Cu4Mn3Si (space group P-6m2, no. 187) by DFT-r2SCAN => magnetic moment 0.00 Bohr magnetons per atom
CaHf(BH4)6 (space group Fm-3) by r2SCANh => average H2 desorption energy for complete release 0.28 eV per molecule, theoretical gravimetric H2 release capacity 7.86 %